[DFT (r2SCAN)] As3NaSn4 (10-14) (space group R-3m, No. 166): γ_surf = 0.33 J/m2
[DFT (r2SCAN)] BiIr6Sn5 (11-20) (space group P-62m, No. 189): γ_surf = 1.26 J/m2
[DFT (r2SCAN)] AuCuSiTe4Zn (102) (space group I-4, No. 82): γ_surf = 0.29 J/m2
[r²SCAN+rVV10] Al2BiSb (211) (space group I-42d, No. 122): γ_surf = 0.73 J/m2
[DFT (r2SCAN)] AuGa2Ge7Ir8Ta9 (107) (space group I-4m2, No. 119) (remark: may be polar): γ_surf = 2.29 J/m2
[DFT (r2SCAN)] F6ThZn (10-10) (space group R-3m, No. 166) (remark: perhaps lowered by a distortion): γ_surf = 0.42 J/m2
[DFT (PBEsol)] Ga6Rh (111) (space group Ccce, No. 68): γ_surf = 0.81 J/m2
[DFT (r2SCAN)] Mg6Si3Sn2Sr3 (11-20) (space group P63/m, No. 176): γ_surf = 0.71 J/m2
[DFT (r2SCAN)] Cr2FeTe4 (20-1) (space group C2/m, No. 12): γ_surf = 0.29 J/m2
[DFT (r2SCAN)] S3Sc2 (10-10) (space group P63/m, No. 176): γ_surf = 0.44 J/m2
[DFT (r2SCAN)] D03 LaMg3 (100): γ_surf = 0.92 J/m2
[r²SCAN+rVV10] NaVO3 (space group R3c), (01-15) surface: γ_surf = 0.79 J/m2
[DFT (r2SCAN)] KV4O10F (space group Cmc21), (110) surface: γ_surf = 0.26 J/m2
[r²SCAN+rVV10] Br5Na2Sb (010) (space group C2, No. 5): γ_surf = 0.19 J/m2
[DFT (r2SCAN)] ordered K0.5Na0.5O (0001) (space group P63/mmc, No. 194): γ_surf = 0.61 J/m2
[DFT (r2SCAN)] Al6Cu2Ni (102) (space group I4/mmm, No. 139), no spin: γ_surf = 1.55 J/m2